{"compound": "ordered Sc0.75Al0.25N", "space_group": "Pm-3m", "method": "PBEsol", "average volume per atom [A^3/atom]": 10.6}